Calculated properties

At the HSE06 on r²SCAN geometries level, an O atom (neighbours Ga at 1.84 Å (which has 4 O), Ga at 1.86 Å (4 O), Ga at 1.89 Å (4 O); 3.93 Å from the defect) at an O vacancy holding one H (charge 0; as H on metal; the missing O was bonded to 3 Ga; nearest metals Ga at 1.5 Å, Ga at 2.0 Å, Ga at 3.0 Å, Ga at 3.2 Å and Ga at 3.3 Å) in amorphous Ga2O3 (remark: a learned potential made the glass; this form is never the stable one in HSE06) shows a net s spin on the atom (in its PAW sphere) of 0.009 electrons and a net p spin on the atom (in its PAW sphere) of 0.068 electrons.